DFT results

| crystal | case | functional | remark | result |
|---|---|---|---|---|
| clean ruthenium (0001) surface | reaction Co(CO)3(NO) → Co(CO)2(NO)* + CO* at a full inhibitor layer of (dimethylamino)trimethylsilane (bound by SiMe3(NMe2) → SiC5H14N* + ½ H2; 1.9 per nm²), less one molecule per cell,, 1.57 nm² supercell | r2SCAN+rVV10 | not checked against measurements | reaction energy from the separated reactants to the adsorbed products -4.33 eV |
| methylated a-SiO2 representing SiOCH, with surface densities of 2.8 nm⁻² for Si-CH3 and 1.4 nm⁻² for OH | reaction O-H* + Cu(dmap)2 → O-Cu(dmap)* + Hdmap (Cu(dmap)2 = bis(1-dimethylamino-2-propoxo)copper) at a full inhibitor layer of (dimethylamino)trimethylsilane (bound by SiMe3(NMe2) + H* → SiC3H9* + C2H7N; 0.7 per nm²), in-plane cell area 1.45 nm², pressure of the gas 10 Pa | transition-state theory on ωB97M-V//r2SCAN+rVV10 | not checked against measurements; one patch of a glass that a learned potential made; the slab may have a lower form; with estimated vibrations | Arrhenius activation energy Ea with the adsorbed state as initial state, T = 250 °C 0.53 eV; log10(k/s⁻¹) from the adsorbed state at 250 °C 7.2; decadic logarithm of the reverse reaction rate constant, k in s⁻¹, at 250 °C 9.8; Ea,des of the gaseous product at 250 °C (Arrhenius) 1.19 eV; log10 of the desorption rate constant of the gaseous product in s⁻¹ at 250 °C 7.8; log10 of the reaction probability per impingement at T = 250 °C -5.2 |
| amorphous Si3N4 with surface densities of 4.3 NH2 and 4.3 NH per nm² | H2 adsorbed on a full inhibitor layer of butyltrihydroxysilane (bound by Si(nBu)(OH)3 + NH2* → SiC4H11O3* + NH3; 3.4 per nm²), 1.16 nm² supercell | r2SCAN+rVV10 | this method missed its lab check on layers' densities and losses; one patch of a glass that a learned potential made; the slab has a lower form | energy change on adsorption of the intact molecule (negative if bound) -0.04 eV |
| Si(100)-(2×1), with one NH2 and one H on each dimer, and every NH2 on the same side of the row | tricarbonyl(trimethylenemethane)ruthenium adsorbed on a full inhibitor layer of butanethiol (bound by BuSH + NH2* → C4H9S* + NH3; 3.4 per nm²), 1.18 nm² cell, gas at 10 Pa | transition-state theory on optB88-vdW//r2SCAN+rVV10 | not checked against measurements; with estimated vibrations | base-10 logarithm of the equilibrium fractional coverage of the intact adsorbate at 250 °C, without reactions -8.6 |
| clean tungsten (110) surface | reaction ZrCp(NMe2)3 → Zr(C5H5)(NMe2)2* + NMe2* (ZrCp(NMe2)3 = (cyclopentadienyl)tris(dimethylamido)zirconium) at a full inhibitor layer of (dimethylamino)trimethylsilane (bound by SiMe3(NMe2) → SiC5H14N* + ½ H2; 2.0 per nm²), in-plane cell area 1.48 nm², pressure of the gas 10 Pa | transition-state theory on rev-vdW-DF2//r2SCAN+rVV10 | not checked against measurements; an unconfirmed saddle; the inhibitors move aside, over an unknown barrier; with estimated vibrations | log10(k/s⁻¹) from the adsorbed state at 250 °C -18.3 |
| a-HfO2 with an OH site density of 6.7 sites/nm² | tetrakis(ethylmethylamido)hafnium adsorbed on a full inhibitor layer of ethanol (bound by EtOH + OH* → C2H5O* + H2O; 5.9 per nm²), 1.19 nm² supercell | transition-state theory on optB88-vdW//r2SCAN+rVV10 | not checked against measurements; crowded by its periodic images; one patch of a glass that a learned potential made; with estimated vibrations | Ea(molecular desorption, 250 °C) in the Arrhenius rate law 1.18 eV; decadic logarithm of the molecular desorption rate constant in s⁻¹ at 150 °C 6.3; decadic logarithm of the molecular desorption rate constant in s⁻¹ at 250 °C 9.1; decadic logarithm of the molecular desorption rate constant in s⁻¹ at 350 °C 10.9 |
| amorphous WO3 surface bearing 4.1 OH groups per square nanometer, a model of the native oxide on W metal | reaction O-H* + MoCl5 → O-MoCl4* + HCl at a full inhibitor layer of trimethoxy(propyl)silane (bound by Si(nPr)(OMe)3 + H* → SiC5H13O2* + CH4O; 2.0 per nm²), less one molecule per cell,, in-plane cell area 1.46 nm², pressure of the gas 10 Pa | transition-state theory on HSE06-D3(BJ)//r2SCAN+rVV10 | not checked against measurements; from a constrained structure, not a true saddle; its electronic state is in doubt; one patch of a glass that a learned potential made; with estimated vibrations | Arrhenius activation energy Ea with the adsorbed state as initial state, T = 400 °C 1.00 eV; log10(k/s⁻¹) from the adsorbed state at 400 °C 5.7; log10 of the reaction probability per impingement at T = 400 °C -4.3 |
| disordered RuO2 layer on Ru(0001), with 3.8 OH per nm² (a model of ruthenium's native oxide) | bis(ethylcyclopentadienyl)ruthenium adsorbed on a full inhibitor layer of butylphosphonic acid (bound by BuPO3H2 + OH* → PC4H10O3* + H2O; 3.8 per nm²), less one molecule per cell,, 1.57 nm² cell | transition-state theory on optB88-vdW//r2SCAN+rVV10 | not checked against measurements; its electronic state is in doubt; one patch of a glass that a learned potential made; the reference layer relaxed to a lower form; with estimated vibrations | Ea(molecular desorption, 250 °C) in the Arrhenius rate law 1.13 eV; decadic logarithm of the molecular desorption rate constant in s⁻¹ at 150 °C 4.7; decadic logarithm of the molecular desorption rate constant in s⁻¹ at 250 °C 7.3; decadic logarithm of the molecular desorption rate constant in s⁻¹ at 350 °C 9.1 |